{"formula": "Pd₁₃Tl₉", "sg": "P-3m1, No. 164", "case": "neutral palladium vacancy (V(Pd)) (site 1 of 4), periodic cell with 44 atoms", "xc": "DFT-PBEsol", "N(E) within ~0.4 eV of EF [states/eV per atom]": 0.374}